1. La$_{2}$MgIn$_{9}$ (space group P$\bar{3}$m1), neutral antisite Mg on the In sublattice (next to 8 In, 3 La and 1 Mg), 36-atom simulation cell, with respect to the elemental phases: DFT (PBE) formation enthalpy 0.19 eV
2. ordered Ge$_{0.5}$Si$_{0.5}$CrTe$_{3}$ (space group R3), neutral vacancy on the Cr sublattice (site 1 of 2), 30-atom simulation cell, with respect to the elemental phases: rVV10 formation enthalpy 1.80 eV
3. ordered W$_{0.5}$Mo$_{0.5}$SSe (space group P3m1), neutral vacancy on the Mo sublattice (next to 6 Se), 36-atom simulation cell, with respect to the elemental phases: DFT (LDA) (remark: doubtful: it includes the strain energy of another functional's geometry) formation enthalpy 5.53 eV
4. VTiSi$_{2}$ (space group Pmmm), neutral antisite Ti on the vanadium sublattice, 32-atom simulation cell, with respect to the elemental phases: PET-MAD-S 1.6 (machine-learned potential) formation enthalpy -0.46 eV
5. ordered GaSe$_{0.75}$S$_{0.25}$ (space group Imm2), neutral vacancy on the Ga sublattice (site 1 of 4), 32-atom simulation cell, with respect to the elemental phases: DFT (LDA) (remark: doubtful: it includes the strain energy of another functional's geometry) formation enthalpy 2.37 eV
6. low cristobalite (silica), neutral O interstitial, O-rich environment, 24 atoms per supercell: DFT (LDA) formation enthalpy 1.70 eV
7. KICl2 (space group P21/c), neutral Cl-on-I antisite (3-fold site), 32-atom cell, from the pure elements: DFT (PBEsol) formation enthalpy 0.49 eV
8. bismuth oxyselenide (Bi$_{2}$O$_{2}$Se) (space group I4/mmm), neutral vacancy on the Bi sublattice, 25-atom simulation cell, with respect to the elemental phases: r2SCAN+D4 (remark: doubtful: it includes the strain energy of another functional's geometry) formation enthalpy 4.67 eV
9. GeBiSbS$_{4}$ (space group R3m), neutral antisite Ge on the Bi sublattice, 28-atom simulation cell, with respect to the elemental phases: rVV10 formation enthalpy 0.17 eV
10. ordered Ge$_{1.5}$Si$_{1.5}$N$_{4}$ (space group Imm2), neutral vacancy on the Ge sublattice (4-fold site), 28-atom simulation cell, with respect to the elemental phases: PET-MAD-S 1.6 (machine-learned potential) (remark: doubtful: the cell, or its vacuum, may be too small for this result) formation enthalpy 7.98 eV
11. Rh2P (space group Fm-3m), neutral P vacancy, 24-atom cell, Rh-rich: DFT (PBE) formation enthalpy 2.74 eV
12. ordered InTe$_{0.25}$Se$_{0.25}$S$_{0.5}$ (space group P3m1), neutral antisite In on the S sublattice (site 1 of 2), 32-atom simulation cell, with respect to the elemental phases: PBE+D4 (remark: doubtful: it includes the strain energy of another functional's geometry) formation enthalpy 2.71 eV
13. Sn2SSe2Te (space group P3m1), neutral S vacancy, 24-atom cell, from the pure elements: revPBE+D3(BJ) (remark: doubtful: it includes the strain energy of another functional's geometry) formation enthalpy 1.24 eV
14. Ga$_{2}$NP (space group P3m1), neutral vacancy on the Ga sublattice (next to 4 N), 32-atom simulation cell, with respect to the elemental phases: DFT (LDA) (remark: doubtful: it includes the strain energy of another functional's geometry) formation enthalpy 4.87 eV
15. MgZnO2 (space group Cm), neutral Zn vacancy (site 1 of 4), 32-atom cell, from the pure elements: DFT (r2SCAN) formation enthalpy 6.34 eV
16. InGaS2 (space group P-6m2), neutral In-on-Ga antisite, 32-atom cell, from the pure elements: SevenNet-l3i5+D3(BJ) (machine-learned potential) formation enthalpy 0.14 eV